Compound, Case, Method, Result
the second intermediate in the aqueous cleavage of the Si-O bond of SiF3-OSi(NH2)3 (a cluster model of silicon oxynitride) by acid hydrolysis with H3O⁺, "3 further explicit waters, etchant at 1 mol/L, associative path; at this point: adduct", B3LYP-D4/C-PCM, Si-O bond distance (bond to the leaving group) 1.674 Å
the transition state of the gas-phase reaction Si(CH3)3(OCH3) + C6H5OH → Si(CH3)3(OC6H5) + CH3OH, "singlet path; second reactant: a molecular model of a phenolic hydroxyl; surface modeled: an oxidised carbon mask, or a resist", ωB97X-D3(BJ), breaking silicon–oxygen bond distance 1.92 Å; MBO(Si–O) for the breaking bond 0.62; breaking hydrogen–oxygen bond distance 1.46 Å; MBO(H–O) for the breaking bond 0.20; forming Si–O bond length 1.99 Å; Mayer's bond order for the nascent silicon-oxygen bond 0.58
the second transition state in the aqueous cleavage of the Si-O bond of Si(OPO(OH)2)(OSiH3)2-OSiH3 (a cluster model of SiO2) by F⁻, "3 further explicit waters, etchant at 1 mol/L, associative path; at this point: Si-O breaks and H transfer", B3LYP-D4/C-PCM, Si-O bond distance (bond to the leaving group) 1.933 Å; abs(ν_imag) 356 1/cm
aqueous Si(OH)2-O in the ring Si(OH)2O(SiH2O)3, before any attack on the bond shown by the dash, B3LYP-D4/C-PCM, Si-O bond distance (bond to the leaving group) 1.622 Å